DFT results

When palladium diffusing by the vacancy mechanism in niobium trialuminide (NbAl3) (I4/mmm, No. 139) (substituting for Al, as a complex with a vacant Al site) is calculated with DFT-r2SCAN, the transition-state palladium magnetic moment is 0.09 Bohr magnetons, the defect relaxation volume in the saddle-point configuration is 1.9 Å^3, the nearest palladium-aluminum distance at the transition state is 2.39 Å and the nearest palladium-niobium distance at the transition state is 2.71 Å.